First-principles data

| Crystal | Symmetry | System | Functional | E_vac − EF [eV] |
|---|---|---|---|---|
| Zr₅Sn₃(101̄2) surface | P6₃/mcm, #193 | - | r2SCAN meta-GGA | 4.04 |
| CePd₅As(011̄8) surface | R3̄, #148 | - | r2SCAN meta-GGA | 4.27 |
| Zr2Cu2Si3 | P4/nmm | (112) surface | r2SCAN meta-GGA | 4.45 |
| Tm₄As₃Se(100) surface | I4/mmm, #139 | - | r2SCAN meta-GGA | 3.27 |
| Y₁₂Ni₆Tl(100) surface | Im3̄, #204 | - | r2SCAN meta-GGA | 3.10 |
| Th2Ge | I4/mcm | (310) surface | r2SCAN meta-GGA | 3.34 |
| La5Sb4Te | Immm | (001) surface | r2SCAN meta-GGA | 2.81 |
| MnGaAl₂(112) surface | I4/mmm, #139 | - | r2SCAN meta-GGA | 4.26 |